| crystal | symmetry | method | result |
|---|---|---|---|
| BaMg2PtSi | I4mm | r²SCAN | quadrupole coupling size (Mg) 4.30 MHz; highest NQR line (Mg) 1.27 MHz; field gradient Vzz (Si) 1.26 ×10²¹ V/m²; field gradient's asymmetry (Si) 0.00 |
| PbAc2MgO6 | P21/c | HSE06 | calculated band gap 3.50 eV |
| YCo4Ga8 | I4/mmm | r²SCAN | mean Bader basin volume (Y) 14.7 Å³; mean Bader basin volume (Co) 13.0 Å³; mean Bader basin volume (Ga) 14.7 Å³ |
| Fe2V4O13 | P21/c | r2SCAN+U | mean electron effective mass 18.00 m_e |